Simulation summary

compound & symmetry & system & functional & remark & highest zone-center phonon [cm-1] \\
\hline
chalcopyrite-type CuPN2 & - & -1.2% uniaxial strain along [001] & DFT-PBEsol & without LO-TO splitting & 984 \\
GaAlO3 & R3m & at 2 GPa & rev-vdW-DF2 & without LO-TO splitting & 755 \\